{"compound": "hydroxylated monoclinic HfO2(-111), with 2.3 terminal OH and 2.3 bridging OH per nm²", "system": "C atom (in C12H29N3Ta; bonded to 3 H and C; one of 7 alike) of the adsorbed product of the step O-H* + Ta(NtBu)(NEt2)3 → O-Ta(NtBu)(NEt2)2* + HNEt2, coverage 0.76 per nm²", "method": "r²SCAN+rVV10", "remark": "the product may have lower forms", "C-H bond distance [angstrom]": 1.09, "d_C-C [angstrom]": 1.52, "height above the topmost non-hydrogen atom of the adsorbate-free surface [angstrom]": 2.5}